Computed values

| formula | symmetry | theory | result |
|---|---|---|---|
| Sc2HfAlN | P4/mmm, tetragonal | r²SCAN | worst-axis ρ_0λ 14.9 ×10⁻¹⁶ Ω m² |
| Ba2Pd4AgIn3 | P-4m2, tetragonal | r²SCAN | worst-axis ρ_0λ 28.3 ×10⁻¹⁶ Ω m² |
| MnIr3 | Pmmn, orthorhombic | r²SCAN | worst-axis ρ_0λ 33.9 ×10⁻¹⁶ Ω m² |
| CaAu2Sn | P63/mmc | r²SCAN | worst-axis ρ_0λ 16.3 ×10⁻¹⁶ Ω m² |
| NiCoPd2Te6 | R3, rhombohedral | r²SCAN | worst-axis ρ_0λ 24.2 ×10⁻¹⁶ Ω m²; current spin polarization 45 % |
| PdSnSe | Pca21, orthorhombic | r²SCAN | worst-axis ρ_0λ 451 ×10⁻¹⁶ Ω m² |
| Y4P3 | R-3m, rhombohedral | r2SCAN+rVV10 | worst-axis ρ_0λ 191 ×10⁻¹⁶ Ω m² |
| La3Pt4Cu2 | C2/m, monoclinic | r²SCAN | worst-axis ρ_0λ 42.7 ×10⁻¹⁶ Ω m² |
| Y2GaSb | Cmcm | r2SCAN+rVV10 | worst-axis ρ_0λ 128 ×10⁻¹⁶ Ω m² |
| BaBi2 | P21/m, monoclinic | r2SCAN+rVV10 | worst-axis ρ_0λ 274 ×10⁻¹⁶ Ω m² |
| VNi2Rh6 | C2/m, monoclinic | r²SCAN | worst-axis ρ_0λ 10.6 ×10⁻¹⁶ Ω m²; current spin polarization -11 % |
| Sc6CuZn5 | Cmmm, orthorhombic | r²SCAN | worst-axis ρ_0λ 12.3 ×10⁻¹⁶ Ω m² |
| PrCuGa3 | I4mm, tetragonal | r²SCAN | worst-axis ρ_0λ 21.5 ×10⁻¹⁶ Ω m² |
| Sr8RhAg2 | C2/m | r2SCAN+rVV10 | worst-axis ρ_0λ 61.1 ×10⁻¹⁶ Ω m²; current spin polarization -31 % |
| RhPt6Zn | P4/mmm, tetragonal | r²SCAN | worst-axis ρ_0λ 9.48 ×10⁻¹⁶ Ω m²; current spin polarization 17 % |
| TaCrB2 | Amm2 | r²SCAN | worst-axis ρ_0λ 11.8 ×10⁻¹⁶ Ω m² |
| BaMgAu2 | R-3m, rhombohedral | r²SCAN | worst-axis ρ_0λ 23.7 ×10⁻¹⁶ Ω m² |
| Mg2ZrIr2 | Cmmm, orthorhombic | r²SCAN | worst-axis ρ_0λ 34.8 ×10⁻¹⁶ Ω m² |
| Ba4GaGe3 | Pmm2 | r²SCAN | worst-axis ρ_0λ 358 ×10⁻¹⁶ Ω m²; current spin polarization 3 % |
| ZrFeAl | Amm2, orthorhombic | r²SCAN | worst-axis ρ_0λ 26.2 ×10⁻¹⁶ Ω m²; current spin polarization 3 % |
| HfPd5 | C2/m, monoclinic | r²SCAN | worst-axis ρ_0λ 22.2 ×10⁻¹⁶ Ω m² |
| Ti2S | Pnma | r²SCAN | worst-axis ρ_0λ 38.9 ×10⁻¹⁶ Ω m² |
| Sr3Pd4Zn4 | Immm, orthorhombic | r²SCAN | worst-axis ρ_0λ 25.4 ×10⁻¹⁶ Ω m² |
| YPd4Ga8 | I4/mmm | r²SCAN | worst-axis ρ_0λ 20.5 ×10⁻¹⁶ Ω m² |